Simulation summary

| compound | symmetry | system | expt. | theory | remark | electron effective mass [m_e] |
|---|---|---|---|---|---|---|
| C2H8NO2P | P2_1/c | - | - | r²SCAN+D3(BJ)-ATM | - | 0.87 |
| ScB3N4 | Cm | - | - | r²SCAN+rVV10 | - | 0.70 |
| C4H12CdI2N4Se4 | Fdd2 | - | - | rVV10 | doubtful | 7.43 |
| CsSnPBr6 | P312 | - | - | TM | - | 0.65 |
| Zn6Hg2S6TeSe | Imm2 | +1.6% biaxial strain parallel to (001), zero out-of-plane strain | - | HSE06 | - | 0.15 |
| trifluoroarsine | P6_3/mmc | - | - | r²SCAN | - | 1.58 |
| Y2Sc3GaN6 | Pm | - | - | PBEsol | doubtful: the gap is so narrow that the bands may be inverted | 0.19 |
| C2H3AgClN | P2_1/m | at a pressure of 1.5 GPa | - | rev-vdW-DF2 | - | 1.63 |
| cadmium metasilicate | Pmma | - | - | r²SCAN+rVV10 | - | 0.37 |
| LaHfNO2 | Pmma | at a pressure of 7.5 GPa | - | r²SCAN | - | 0.53 |
| zinc telluride | P6_422 | at a pressure of 8 GPa | ZnTe (F-43m) at ambient pressure: electron mass = 0.116 m_e (magneto-optical) | HSE06 | - | 0.24 |
| Mg2LaTaO6 | R-3 | +3% uniaxial deformation along [11-20] | - | AM05 | - | 0.98 |
| ordered Zr0.5Ti0.5O2 | Pmmm | -1.2% uniaxial deformation along [010] | - | PBEsol | doubtful | 0.92 |
| ordered Cd0.5Zn0.5Te | Pna2_1 | -3.6% uniaxial deformation along [001] | - | PBEsol | - | 0.08 |
| ScCsSe2O8 | P-3m1 | in the ScTlSe2O8 lattice | - | PBEsol | - | 0.62 |
| karrooite (magnesium dititanate) | - | +5.4% shear deformation between [010] and [100] | - | r²SCAN | doubtful | 1.89 |